β-Si3N4(0001) with 6.0 NH2 and 6.0 NH per nm², band of the N-H stretch of weakly hydrogen-bonded NH bonded to two Si (one mode per cell) at the reacting site after the step N-MoF5* + N2H4 → N-MoF4(NHNH2)* + HF (earlier: MoF6 binds at N-H and loses F as HF; one surface proton had also moved), 1.5 nm² cell | rev-vdW-DF2 (remark: not checked against measurements; the product may have lower forms) | IR intensity per cell with the field normal to the surface: 10 km/mol
(110)-oriented silicon with hydrogen surface termination outside the reaction site, band of the Si-H stretch of SiH bonded to three Si (2 modes per cell) at the reacting site after the step SbH3(g) → SbH2* + H* (at two bonded surface atoms (bare Si and bare Si)), cell area 1.3 nm² | r2SCAN+rVV10 (remark: not checked against measurements; this method's intensities are noisy on Si and Ge, and weak ones by twofold or more; the product may have lower forms) | IR intensity per cell with the field normal to the surface: 15 km/mol